Calculated properties

| crystal | space group | system | method | volume per atom (PBE) [Å³/atom] | ΔEf (PBE) [eV per atom] |
|---|---|---|---|---|---|
| Ni3Hf3Sb4 | #220 | compare: mixture | DFT (PBE) | 18.86 | -0.557 |
| TiSiS | #129 | compare: mixture | DFT (PBE) | 14.95 | -0.979 |